DFT results

| formula | space group | method | elastic modulus c44 [GPa] | elastic modulus c55 [GPa] | elastic modulus c66 [GPa] | elastic modulus c15 [GPa] | elastic modulus c25 [GPa] | elastic modulus c35 [GPa] |
|---|---|---|---|---|---|---|---|---|
| Zr2ZnAs | P2_1/m, #11 | r2SCAN | 128 | 71.9 | 68.0 | 18.6 | -11.2 | 3.2 |